{"formula": "CsKNa2Te2", "sg": "P4mm", "xc": "r²SCAN+rVV10", "net magnetic moment μ [Bohr magnetons per atom]": 0.0}
{"formula": "monoclinic VAlO4", "sg": "No. 9", "xc": "r2SCAN", "net magnetic moment μ [Bohr magnetons per atom]": 0.0}
{"formula": "rhombohedral Pb3Sb2", "sg": "No. 166", "xc": "r²SCAN+rVV10", "net magnetic moment μ [Bohr magnetons per atom]": 0.0}
{"formula": "cubic TlTe", "sg": "No. 221", "xc": "r²SCAN+rVV10", "net magnetic moment μ [Bohr magnetons per atom]": 0.0}
{"formula": "triclinic Li2Na3Ge2S5", "sg": "No. 2", "xc": "r2SCAN", "net magnetic moment μ [Bohr magnetons per atom]": 0.0}
{"formula": "trigonal Ti2ScN3", "sg": "No. 164", "xc": "r2SCAN", "net magnetic moment μ [Bohr magnetons per atom]": 0.0}
{"formula": "rhombohedral RbSCN", "sg": "No. 160", "xc": "r²SCAN+rVV10", "net magnetic moment μ [Bohr magnetons per atom]": 0.0}
{"formula": "hexagonal MgLiSb", "sg": "No. 186", "xc": "r²SCAN+rVV10", "net magnetic moment μ [Bohr magnetons per atom]": 0.0}
{"formula": "TiNb8Ga", "sg": "R3m", "xc": "r2SCAN", "net magnetic moment μ [Bohr magnetons per atom]": 0.0}
{"formula": "orthorhombic CdBiO2I", "sg": "No. 36", "xc": "vdW-DF3-opt2", "net magnetic moment μ [Bohr magnetons per atom]": 0.0}
{"formula": "tetragonal RhMg2H6", "sg": "No. 87", "xc": "r2SCAN", "net magnetic moment μ [Bohr magnetons per atom]": 0.0}
{"formula": "α-HfNBr", "xc": "r²SCAN+D4", "net magnetic moment μ [Bohr magnetons per atom]": 0.0}
{"formula": "monoclinic MgCa3Si2", "sg": "No. 11", "xc": "LAK", "net magnetic moment μ [Bohr magnetons per atom]": 0.0}
{"formula": "hexagonal Al2IrHf6", "sg": "No. 189", "xc": "r2SCAN", "net magnetic moment μ [Bohr magnetons per atom]": 0.0}
{"formula": "rhombohedral Hg2GeF6", "sg": "No. 160", "xc": "r2SCAN", "net magnetic moment μ [Bohr magnetons per atom]": 0.0}
{"formula": "orthorhombic Sn3TiSr8O16", "sg": "No. 71", "xc": "r2SCAN", "net magnetic moment μ [Bohr magnetons per atom]": 0.0}